Simulation summary

At the r²SCAN level, Mo3Zr4 (space group No. 191) shows a shortest Mo–Mo bond length of 2.62 Å and a shortest Zr–Zr bond length of 2.75 Å.
At the r2SCAN+rVV10 level, C29H33BNO2P (space group No. 1) shows a NN P–N separation of 1.66 Å.